{"compound": "hexagonal BaAuP (barium gold phosphide)", "space_group": "P63/mmc, #194", "method": "r2SCAN+rVV10", "volume [Å³ per atom]": 25}
{"compound": "tetragonal MnSe (manganese selenide)", "space_group": "P4/nmm, #129", "method": "r2SCAN+rVV10", "net magnetic moment [μB per atom]": 0.0}
{"compound": "K2O", "space_group": "Pnma", "method": "an independent-particle absorption spectrum (r2SCAN, shifted to HSE06's gap)", "birefringence at 589 nm": 0.019, "refractive index at 589 nm": 1.76, "calculated height of the onset of absorption above the band gap [eV]": 0.25}
{"compound": "PdPt3", "space_group": "P63/mmc", "method": "PBEsol with the coupling to phonons", "Sommerfeld coefficient γ [mJ/(mol K²)]": 28.58}
{"compound": "rhombohedral BTO", "space_group": "R3m, #160", "method": "DFT-r2SCAN", "net magnetic moment [μB per atom]": 0.0}
{"compound": "monoclinic NbI2Cl3", "space_group": "P21, #4", "method": "r2SCAN+rVV10", "volume [Å³ per atom]": 34}
{"compound": "SrNi2Si", "space_group": "Pmmn", "method": "r2SCAN+rVV10", "formation energy [eV per atom]": -0.5}
{"compound": "orthorhombic NaB5C", "space_group": "Pnma, #62", "method": "r2SCAN+rVV10", "density [g/cm³]": 2.22, "energy above competing phases [meV/atom]": 37, "cohesive energy [eV/atom]": 5.91}
{"compound": "tetragonal SrCu2As2 (strontium copper arsenide)", "space_group": "I4/mmm, #139", "method": "DFT-r2SCAN", "density [g/cm³]": 6.31, "energy above competing phases [meV/atom]": 191, "cohesive energy [eV/atom]": 3.48, "states at Fermi level [per eV per atom]": 0.39}
{"compound": "orthorhombic potassium cyanide", "space_group": "Pmmn, #59", "system": "gap: G0W0", "method": "the Bethe-Salpeter equation (on r2SCAN's bands, from G0W0's gap)", "calculated photon energy of the first bright exciton (counted from G0W0's gap) [eV]": 6.46}
{"compound": "trigonal SbTe2", "space_group": "P-3m1, #164", "method": "vdW-DF3-opt2", "net magnetic moment [μB per atom]": 0.0}
{"compound": "orthorhombic TaOBr2", "space_group": "Pmmn, #59", "method": "r2SCAN+rVV10", "net magnetic moment [μB per atom]": 0.0}
{"compound": "Sr2Zn2As3", "space_group": "C2/m", "method": "DFT-r2SCAN", "lattice thermal conductivity in its best direction at 300 K by the Boltzmann equation in r2SCAN [W/(m K)]": 2.85, "free path beyond which half of the heat is carried at 300 K by the Boltzmann equation in r2SCAN [nm]": 24.5, "mean lattice thermal conductivity with one isotope of each element at 300 K by the Boltzmann equation in r2SCAN [W/(m K)]": 2.19, "share of the heat-carrying phonons' scattering that is by four-phonon collisions at 300 K by the Boltzmann equation in r2SCAN [%]": 6, "share of the lattice thermal conductivity in r2SCAN at 300 K that is left in grains of 50 nm [%]": 66}
{"compound": "monoclinic LiCuO2 (lithium copper oxide)", "space_group": "C2/m, #12", "method": "r2SCAN+rVV10", "net magnetic moment [μB per atom]": 0.0}
{"compound": "B2 OsAl", "observed": "superconducting temperature 0.39 K", "method": "isotropic Eliashberg theory in PBEsol", "superconducting temperature by isotropic Eliashberg theory [K]": 0.5}
{"compound": "orthorhombic Cu2BeF6 (copper beryllium fluoride)", "space_group": "Pnma, #62", "method": "DFT-PBEsol", "remark": "without LO-TO splitting", "highest zone-center phonon frequency [cm⁻¹]": 896}